Simulation summary

Li3MnN2 (Ibam); r2SCAN; E_form: -0.5 eV per atom
KCa₂Cd₂P₃ (R3̄m); HSE06; computed Eg (direct): 1.28 eV